Relaxed structures from a DFT study of P on S's site in ZnS (F-43m)

They can include metastable forms and reference structures, such as a clean host or a free molecule. Learned potentials proposed many of the starting structures, and made any amorphous part.

A periodic cell (PS107Zn108, charge -1), relaxed in HSE06:
216
Lattice="0 16.1704 0 -16.1704 0 0 0 0 16.1704" pbc="T T T"
Zn -8.089 2.692 0
Zn -2.698 2.697 0.001
Zn -16.168 5.392 0
Zn -5.388 5.387 0.001
Zn -2.693 8.088 0
Zn -5.393 16.167 0
S -9.434 1.347 1.347
S -4.044 1.349 1.349
S -12.128 4.042 1.347
S -6.737 4.041 1.349
S -1.349 4.044 1.349
S -14.823 6.737 1.347
S -4.042 6.736 1.349
S -1.348 9.433 1.347
S -4.043 12.127 1.347
S -6.738 14.822 1.347
S -14.828 1.353 1.352
S -9.429 6.732 1.352
S -12.118 9.414 1.366
S -6.733 9.428 1.352
S -14.842 12.138 1.366
S -9.414 12.117 1.366
S -12.139 14.841 1.366
S -1.354 14.827 1.352
Zn -13.473 0.004 2.7
Zn -2.697 0 2.695
Zn -10.781 2.692 2.692
Zn -5.392 2.693 2.695
Zn -0.001 2.696 2.695
Zn -13.476 5.392 2.692
Zn -8.086 5.388 2.695
Zn -2.694 5.391 2.695
Zn -16.167 8.088 2.691
Zn -10.783 8.08 2.7
Zn -5.389 8.084 2.695
Zn -13.474 10.781 2.671
Zn -8.081 10.782 2.7
Zn -2.693 10.78 2.692
Zn -10.783 13.473 2.671
Zn -5.393 13.475 2.692
Zn -0.005 13.472 2.7
Zn -8.089 16.166 2.691
S -6.739 1.347 4.042
S -1.35 1.349 4.044
S -14.825 4.044 4.044
S -9.432 4.041 4.044
S -4.043 4.042 4.043
S -6.736 6.735 4.044
S -1.348 6.738 4.042
S -14.823 9.433 4.043
S -9.429 9.428 4.048
S -4.042 9.431 4.044
S -12.128 12.127 4.038
S -14.828 14.827 4.048
S -9.434 14.822 4.043
S -4.044 14.824 4.044
S -12.128 1.356 4.051
S -12.129 6.728 4.051
S -6.729 12.128 4.051
S -1.357 12.127 4.051
Zn -5.392 0 5.389
Zn -0.001 0 5.392
Zn -13.477 2.697 5.392
Zn -8.086 2.693 5.389
Zn -2.696 2.695 5.39
Zn -10.78 5.387 5.392
Zn -5.391 5.389 5.39
Zn -0.001 5.391 5.389
Zn -13.476 8.088 5.388
Zn -8.086 8.084 5.392
Zn -2.694 8.085 5.389
Zn -16.168 10.78 5.388
Zn -10.783 10.782 5.383
Zn -5.388 10.778 5.392
Zn -13.473 13.472 5.383
Zn -8.089 13.475 5.388
Zn -2.698 13.476 5.392
Zn -10.781 16.167 5.388
S -14.825 1.349 6.739
S -9.432 1.348 6.736
S -4.043 1.348 6.737
S -12.128 4.042 6.737
S -6.738 4.042 6.738
S -1.349 4.042 6.737
S -14.825 6.736 6.736
S -9.432 6.736 6.739
S -4.043 6.737 6.737
S -12.128 9.433 6.737
S -6.737 9.431 6.739
S -1.349 9.431 6.736
S -14.823 12.127 6.737
S -9.434 12.127 6.738
S -4.043 12.127 6.737
S -12.128 14.822 6.738
S -6.737 14.824 6.736
S -1.35 14.824 6.739
Zn -8.086 0 8.084
Zn -2.695 0 8.086
Zn -10.78 2.697 8.083
Zn -5.391 2.695 8.085
Zn -0.001 2.693 8.086
Zn -13.477 5.387 8.083
Zn -8.086 5.391 8.086
Zn -2.696 5.39 8.085
Zn -10.781 8.087 8.087
Zn -5.392 8.085 8.086
Zn -0.001 8.084 8.084
Zn -13.474 10.782 8.092
Zn -8.089 10.779 8.087
Zn -2.698 10.778 8.083
Zn -16.168 13.475 8.087
Zn -10.783 13.472 8.092
Zn -5.388 13.476 8.083
Zn -13.476 16.167 8.087
S -6.736 1.349 9.431
S -1.348 1.347 9.433
S -12.129 1.356 9.424
S -14.825 4.041 9.431
S -9.432 4.043 9.431
S -4.043 4.042 9.432
S -12.128 6.728 9.424
S -6.738 6.737 9.433
S -1.35 6.735 9.431
S -14.828 9.428 9.427
S -9.434 9.433 9.432
S -4.044 9.431 9.431
S -12.128 12.127 9.437
S -6.729 12.127 9.424
S -1.357 12.128 9.424
S -14.823 14.822 9.432
S -9.429 14.827 9.427
S -4.042 14.824 9.431
Zn -10.784 0.004 10.776
Zn -5.389 0 10.78
Zn -13.476 2.692 10.783
Zn -8.086 2.696 10.78
Zn -2.695 2.693 10.78
Zn -10.781 5.392 10.783
Zn -5.392 5.391 10.78
Zn -0.001 5.388 10.78
Zn -13.473 8.08 10.775
Zn -8.089 8.088 10.784
Zn -2.697 8.084 10.78
Zn -10.782 10.781 10.804
Zn -5.393 10.779 10.783
Zn -0.005 10.782 10.775
Zn -13.474 13.473 10.804
Zn -8.081 13.472 10.776
Zn -2.693 13.475 10.783
Zn -16.168 16.166 10.784
S -14.823 1.347 12.128
S -4.042 1.349 12.126
S -9.429 1.353 12.123
S -12.128 4.042 12.128
S -6.737 4.043 12.126
S -1.349 4.041 12.126
S -14.828 6.732 12.123
S -9.434 6.737 12.128
S -4.044 6.736 12.126
S -12.139 9.413 12.109
S -6.738 9.433 12.128
S -1.354 9.428 12.123
S -14.842 12.117 12.109
S -9.414 12.138 12.109
S -4.043 12.127 12.128
S -12.118 14.841 12.109
S -6.733 14.827 12.123
S -1.348 14.822 12.128
Zn -8.081 0.004 13.478
Zn -16.168 2.692 13.475
Zn -10.783 2.688 13.478
Zn -5.389 2.697 13.474
Zn -13.474 5.396 13.478
Zn -8.089 5.392 13.475
Zn -2.698 5.387 13.474
Zn -10.782 8.109 13.477
Zn -5.393 8.087 13.475
Zn -0.005 8.08 13.478
Zn -13.438 10.818 13.513
Zn -8.11 10.781 13.477
Zn -2.689 10.782 13.478
Zn -10.819 13.437 13.513
Zn -16.147 13.473 13.477
Zn -5.398 13.472 13.478
Zn -13.474 16.146 13.477
Zn -2.693 16.167 13.475
S -12.128 1.342 14.823
S -6.729 1.356 14.823
S -1.357 1.356 14.822
S -14.823 4.042 14.823
S -9.434 4.042 14.823
S -4.043 4.042 14.823
S -12.128 6.742 14.823
S -6.729 6.728 14.822
S -1.357 6.728 14.823
S -14.842 9.414 14.812
S -9.414 9.413 14.833
S -4.043 9.433 14.823
P -12.129 12.127 14.823
S -6.743 12.127 14.823
S -1.343 12.128 14.823
S -14.842 14.842 14.833
S -9.415 14.841 14.812
S -4.043 14.822 14.823
Zn -10.819 10.818 16.132
Zn -13.438 13.437 16.132
Zn -0.005 0.004 16.168
Zn -13.473 2.688 16.168
Zn -10.783 5.397 16.168
Zn -13.474 8.109 16.169
Zn -8.081 8.08 16.168
Zn -16.147 10.782 16.169
Zn -5.398 10.782 16.168
Zn -8.11 13.473 16.169
Zn -2.689 13.473 16.168
Zn -10.783 16.146 16.169
